Computed values

formula	space group	system	method	remark	residual resistivity ρ_0 [μΩ-cm]	specific residual resistivity of the defects ρ_0/c [μΩ cm per % of sites]
Mo3Si	Pm-3n	vacancies created by randomly removing Si atoms, mean over directions with stationary atoms, defect-to-lattice-site ratio 12.0:100, or 48% of the silicon positions	PBEsol + Kubo-Greenwood	not checked against measurements	87.0	7.3